First-principles data

Formula & System & Functional & Remark & ΔBE(O 1s) relative to the O mean in the defect-free film [eV] \\
\hline
a-InGaZnO₄ & O atom (neighbours Ga at 1.93 Å (which has 6 O), Zn at 1.94 Å (5 O), In at 2.07 Å (5 O)), melt-quench model no. 5, without defects & HSE06 ΔSCF on r2SCAN geometries & not checked against measurements; a learned potential made the glass & -0.74 \\